LDA+U predicts that Bi2FeGaO6 (R3, rhombohedral) has a highest spin moment of any atom of 4.080 μB.